We ran HSE06 on the (110) surface of Y3CoTe in P21/m (10.4 Å film) and found that its electron work function is 3.15 eV.